Calculated properties

With r²SCAN+rVV10, we obtain for Fm-3m Ag(100) on P63/mmc MgMoN2(10-12), fit 2 (remark: this method failed a lab check: work of separation) a work of separation of 1.51 J/m².
Calculations on Pmc21 ScAlN2(100) [wurtzite (11-20)] on Pnnm OsP2(010), fit 2 with r²SCAN+rVV10 yield a work of separation of 2.38 J/m², a shortest distance across of 1.67 Å and an interface dipole of -0.664 eV.
With r²SCAN+rVV10, we obtain for P63/mmc Tm(0001) on P42/mnm MgF2(100) (remark: this method failed a lab check: work of separation) a work of separation of 1.05 J/m².
With r²SCAN+rVV10, we obtain for CdTe(100) [F-43m] with a MgF2(100) [P42/mnm] overlayer, lattice match 2 a work of separation of 0.347 J/m², a shortest distance across of 2.50 Å and an interface dipole of 0.252 eV.
Calculations on P-6m2 InSe(0001) on R-3m CdCl2(0001), fit 2 with r²SCAN+rVV10 yield a work of separation of 0.186 J/m², a shortest distance across of 3.51 Å and an interface dipole of 0.0647 eV.
With r²SCAN+rVV10, we obtain for KI(100) [Fm-3m] with a CaZn2P2(0001) [P-3m1] overlayer a work of separation of 0.325 J/m², a shortest distance across of 2.91 Å and an interface dipole of 0.854 eV.
Calculations on Fm-3m BaF2(110) on F-43m ScNiBi(110) with r²SCAN+rVV10 yield a work of separation of 0.964 J/m², a shortest distance across of 2.01 Å and an interface dipole of -1.38 eV.
With r²SCAN+rVV10, we obtain for CdTe(110) [F-43m] with a LaGaO3(100) [Pnma] overlayer a work of separation of 0.681 J/m², a shortest distance across of 2.21 Å and an interface dipole of -0.356 eV.
Calculations on SnO2(100) [P42/mnm] with a K2PtCl6(100) [Fm-3m] overlayer, lattice match 2 with r²SCAN+rVV10 yield a work of separation of 0.258 J/m², a shortest distance across of 2.59 Å and an interface dipole of -0.993 eV.
With r²SCAN+rVV10, we obtain for CsCl(110) [Pm-3m] with a LaAsTe(001) [Pnma] overlayer, lattice match 2 a work of separation of 0.467 J/m², a shortest distance across of 2.90 Å and an interface dipole of 1.41 eV.
Calculations on Bi2O2Se(103) [I4/mmm] with a NaCl(110) [Fm-3m] overlayer with r²SCAN+rVV10 yield a work of separation of 0.470 J/m², a shortest distance across of 2.28 Å and an interface dipole of -0.603 eV.
Calculations on BN(0001) [P63/mmc] with a CaI2(0001) [P-3m1] overlayer with r²SCAN+rVV10 yield a work of separation of 0.227 J/m², a shortest distance across of 3.62 Å and an interface dipole of 0.108 eV.
Calculations on CaIn2P2(10-10) [P63/mmc] with a SnS(100) [Pnma] overlayer with r²SCAN+rVV10 yield a work of separation of 0.411 J/m², a shortest distance across of 2.79 Å and an interface dipole of -0.120 eV.
Calculations on Cu(110) [Fm-3m] with a LiPb(01-12) [R-3m] overlayer, lattice match 2 with r²SCAN+rVV10 yield a work of separation of 1.96 J/m², a shortest distance across of 2.58 Å and a contact potential of -0.690 eV.
With r²SCAN+rVV10, we obtain for Ag(111)/Ti-ended Ti2AlN(0001) a work of separation of 3.40 J/m², a work of adhesion (at most twice the metal's surface energy) of 2.48 J/m², a contact angle of 0 degrees and a spacing of 2.29 Å.
Calculations on Ni2In3(0001) [P-3m1] with a ScS(100) [Fm-3m] overlayer with r²SCAN+rVV10 yield a work of separation of 1.14 J/m², a shortest distance across of 2.89 Å and a contact potential of -1.59 eV.
With r²SCAN+rVV10, we obtain for Si(110) [Fd-3m] with an AlSb(110) [F-43m] overlayer a work of separation of 1.68 J/m², a shortest distance across of 2.40 Å and an interface dipole of -0.658 eV.
Calculations on Sr3GaN3(0001) [P63/m] with a Na2S(111) [Fm-3m] overlayer with r²SCAN+rVV10 yield a work of separation of 0.839 J/m², a shortest distance across of 2.38 Å and an interface dipole of -1.15 eV.
Calculations on Pnma NiGe(001) on F-43m BN(100) with r²SCAN+rVV10 (remark: this method failed a lab check: work of separation) yield a work of separation of 2.26 J/m².
Calculations on NaBr(100) [Fm-3m] with a KO(010) [Cmce] overlayer with r²SCAN+rVV10 yield a work of separation of 0.259 J/m², a shortest distance across of 2.25 Å and an interface dipole of -0.484 eV.
With r²SCAN+rVV10, we obtain for SiSe2(100) [Ibam] with a Cu(111) [Fm-3m] overlayer, lattice match 4 (remark: this method failed a lab check: work of separation) a work of separation of 0.374 J/m².
Calculations on P6/mmm YbSi2(11-20) on Im-3m W(110) with r²SCAN+rVV10 yield a work of separation of 3.64 J/m², a shortest distance across of 2.46 Å and a contact potential of -1.02 eV.
With r²SCAN+rVV10, we obtain for Im-3m Na(100) on Cmcm NbB(001), fit 3 a work of separation of 1.20 J/m², a shortest distance across of 2.64 Å and a contact potential of -0.774 eV.
With r²SCAN+rVV10, we obtain for InI(010) [Cmcm] with a ScAlCO(01-12) [R-3m] overlayer a work of separation of 0.629 J/m², a shortest distance across of 2.36 Å and an interface dipole of -0.340 eV.
Calculations on WC(11-20) [P-6m2] with a TaS2(0001) [P63/mmc] overlayer with r²SCAN+rVV10 yield a work of separation of 1.84 J/m², a shortest distance across of 2.40 Å and a contact potential of 1.31 eV.
Calculations on InGaAs2(112) [P-4m2] [zincblende (110)] with an AgYTe2(100) [P-421m] overlayer with r²SCAN+rVV10 yield a work of separation of 0.605 J/m², a shortest distance across of 2.60 Å and an interface dipole of 0.694 eV.
Calculations on ZnFe2O4(110) [Fd-3m] with a B6P(10-11) [R-3m] overlayer with r²SCAN+rVV10 yield a work of separation of 2.62 J/m², a shortest distance across of 1.40 Å and an interface dipole of 0.740 eV.
With r²SCAN+rVV10, we obtain for ScAl3C3(0001) [P63/mmc] with a TaN(11-20) [P-6m2] overlayer (remark: this method failed a lab check: work of separation) a work of separation of 2.96 J/m².
Calculations on F-43m BeS(111)B on P-3m1 CaZn2P2(0001) with r²SCAN+rVV10 yield a work of separation of 0.993 J/m², a shortest distance across of 2.33 Å and an interface dipole of 0.715 eV.
Calculations on CuInS2(110) [I-42d] with an Al(110) [Fm-3m] overlayer with r²SCAN+rVV10 (remark: this method failed a lab check: work of separation) yield a work of separation of 1.21 J/m².
Calculations on MoSe2(0001) [P63/mmc] with a ZnSnP2(101) [I-42d] overlayer with r²SCAN+rVV10 yield a work of separation of 0.222 J/m², a shortest distance across of 3.14 Å and an interface dipole of 0.0277 eV.
With r²SCAN+rVV10, we obtain for Cu2CdSnS4(001) [I-42m] with a MgIn2S4(100) [Fd-3m] overlayer a work of separation of 0.418 J/m², a shortest distance across of 2.20 Å and an interface dipole of -0.00545 eV.